According to transition-state theory on rev-vdW-DF2//r2SCAN+rVV10 (no better than guessing on published processes), the initial uptake of isopropoxodimethylaluminium after the inhibitor acetylacetone (enol) (100 Pa; a layer with a one-molecule gap in each cell wherever it stays) on bare Cu(111) versus amorphous SiO2 with 4.1 OH per nm² (precursor at 10 Pa) (remark: this method missed its lab check on sticking probabilities; first steps on ideal surfaces, not a film's selectivity; one patch of a glass that a learned potential made; the limits are for a further step that takes 1 s or no time; the reference surface relaxed to a lower form; the slab has a lower form; this approach missed its lab check on selectivity; uptake on Cu(111) is rough; uptake on SiO2 may be too high) has a lower bound on log10(r_uptake on Cu(111) / r_uptake on SiO2) at 250 °C of -1.3, a lower bound on log10(r_uptake on Cu(111) / r_uptake on SiO2) at 350 °C of -1.9, an upper limit of log10 of the uptake rate on Cu(111) over that on SiO2 at 250 °C of -0.1 and an upper limit of log10 of the uptake rate on Cu(111) over that on SiO2 at 350 °C of -0.4.